Crystal  Case  Theory  Remark  non-dissociative adsorption energy (negative if bound) [eV]
a-SiO2 with a surface OH coverage of 4.1 per nm²  tetrakis(dimethylamido)hafnium adsorbed on a full inhibitor layer of butyltrihydroxysilane (bound by Si(nBu)(OH)3 + H* → SiC4H11O2* + H2O; 2.8 per nm²), 1.45 nm² periodic slab model  HSE06-D3(BJ)//r²SCAN+rVV10  not checked against measurements; one patch of a glass that a learned potential made; the slab has a lower form  -1.29
bare Ru(0001)  bis(2,4-dimethylpentadienyl)ruthenium adsorbed on a full inhibitor layer of (dimethylamino)trimethylsilane (bound by SiMe3(NMe2) → SiC5H14N* + ½ H2; 1.9 per nm²), less one molecule per cell,, 1.57 nm² cell  r²SCAN+rVV10  not checked against measurements; the inhibitors move aside, over an unknown barrier  -2.16
clean (110) surface of tungsten  tetrakis(dimethylamido)molybdenum adsorbed on a full inhibitor layer of acetylacetone (enol) (bound by Hacac → C5H7O2* + ½ H2; 2.7 per nm²), less one molecule per cell,, 1.48 nm² periodic slab model  optB88-vdW//r²SCAN+rVV10  not checked against measurements; it binds more strongly between the inhibitors; its electronic state is in doubt  -1.26
a-Si3N4 with 4.3 NH2/nm² and 4.3 NH/nm²  tricarbonyl(trimethylenemethane)ruthenium adsorbed on a full inhibitor layer of benzotriazole (bound by benzotriazole + NH2* → C6H4N3* + NH3; 3.4 per nm²), 1.16 nm² periodic slab model  rev-vdW-DF2//r²SCAN+rVV10  not checked against measurements; one patch of a glass that a learned potential made; the slab has a lower form  -0.51